Simulation summary

r2SCAN molecular dynamics gives the recoil ejection of HfBr from the surface of amorphous HfO₂ after 2.5 per nm² O-to-2 Br replacements on the bare surface (kick along the outward normal to the group HfBr as a whole with ligands that it shared with its neighbours, which has 3 Hf-O, 3 Hf-Br and 1 Br-Hf bonds to the surface and whose Hf lies 1.62 Å below the highest atom, 1.19 nm² cell at 0 K, one trajectory after a recoil of 20.29 eV, the departing fragment being the kicked atoms with any ligands that hung on them, less any that have broken away) (remark: a learned potential made the glass) a surface-normal kinetic energy of the escaping fragment at 14.57 fs of 18.00 eV, a surface-normal kinetic energy of the escaping fragment at 29.11 fs of 14.51 eV, a surface-normal kinetic energy of the escaping fragment at 44.16 fs of 11.63 eV, a surface-normal kinetic energy of the escaping fragment at 62.25 fs of 9.50 eV, a surface-normal kinetic energy of the escaping fragment at 80.79 fs of 7.73 eV and a surface-normal kinetic energy of the escaping fragment at 104.98 fs of 5.37 eV.
r2SCAN molecular dynamics predicts that the recoil ejection of InCl from the surface of reconstructed a-InGaZnO₄ surface with OH, further modified with 0.9 HCl per nm² (kick along the outward normal to the group InCl as a whole, which has 5 In-O bonds to the surface and whose In lies 1.94 Å below the highest atom, 1.16 nm² cell at 0 K, one trajectory after a recoil of 10.08 eV, the departing fragment being the kicked atoms with any ligands that hung on them, less any that have broken away) (remark: may be off, as the trajectory didn't conserve energy well; a learned potential made the glass) has a surface-normal kinetic energy of the escaping fragment at 14.8 fs of 8.98 eV, a surface-normal kinetic energy of the escaping fragment at 29.8 fs of 7.28 eV, a surface-normal kinetic energy of the escaping fragment at 47.8 fs of 5.57 eV, a surface-normal kinetic energy of the escaping fragment at 67.3 fs of 3.89 eV, a surface-normal kinetic energy of the escaping fragment at 94.3 fs of 2.18 eV and a surface-normal kinetic energy of the escaping fragment at 128.8 fs of 1.01 eV.
r2SCAN molecular dynamics predicts that the recoil ejection of AlF2 from the surface of rearranged form of amorphous Al2O3 with OH, then modified (added HF: 5.4 per nm²) (kick along the outward normal to the group AlF2 as a whole, which has 2 Al-O and 1 Al-F bonds to the surface and whose Al lies 1.29 Å below the highest atom, 1.11 nm² cell at 0 K, one trajectory after a recoil of 10.2 eV, the departing fragment being the kicked atoms with any ligands that hung on them, less any that have broken away) (remark: may be off, as the trajectory didn't conserve energy well; a learned potential made the glass) has a surface-normal kinetic energy of the escaping fragment at 135.04 fs of 1.08 eV, a surface-normal kinetic energy of the escaping fragment at 165.04 fs of 0.95 eV, a surface-normal kinetic energy of the escaping fragment at 189.19 fs of 1.36 eV, a surface-normal kinetic energy of the escaping fragment at 221.09 fs of 0.70 eV and a surface-normal kinetic energy of the escaping fragment at 269.17 fs of 0.26 eV.